First-principles data

Calculations on the point defect V$_\text{As}^{0}$ in Ti$_2$NAs (P6$_3$/mmc) (32-site supercell) with r2SCAN+SOC yield a density of states within about 0.4 eV of the Fermi level of 0.426 states/eV per atom.